Simulation summary

formula	space group	case	theory	result
Na<sub>4</sub>BaAs<sub>2</sub>	R-3m	(10-10)-plane biaxial strain: +2%	HSE06	electron effective mass 0.11 mₑ
TaNb<sub>2</sub>MoC<sub>4</sub>	P-1	C2/m-type ordering	PBEsol	DOS within ~0.4 eV of E<sub>F</sub> 0.370 states/eV per atom